Computed values

Q: What does r2SCAN on r2SCAN+rVV10 geometries give for an F atom (bonded to 2 Ti of the surface) of reacted NF3 (split into NO (with O from the slab, with no bond to the surface) and 3 × F (on Ti)) on hydroxylated anatase TiO2(001), with 4.7 terminal OH per nm² (coverage 0.78 per nm²) (remark: the real surface's full reconstruction is left out; other products may be lower)?
A: The Bader atomic charge q(F) in the electronic ground state is -0.73 e, the final-state partial charge on F from Bader analysis, including the charge of the core hole is -0.01 e and the Bader electrons gained by the adsorbate upon core-hole creation (overestimates the charge transfer) is 0.27.

Q: What does r2SCAN on r2SCAN+rVV10 geometries give for an F atom (bonded to 2 La of the surface) of reacted SF6 (split into F4S (on La) and 2 × F (on La)) on bare hexagonal La₂O₃(0001) surface (surface coverage 0.83 nm⁻²) (remark: other products may be lower)?
A: The Bader atomic charge q(F) in the electronic ground state is -0.76 e.